Simulation summary

| Crystal | Space group | Method | Result |
|---|---|---|---|
| LaYZn2Ge2 | P63/mmc | DFT-r2SCAN | wavelength of the dip in reflectivity 480 nm; R at the reflectance dip 44 % |
| rhombohedral Rb3AuS2 | R-3c, No. 167 | r²SCAN+rVV10 | electron effective mass 0.54 m_0 |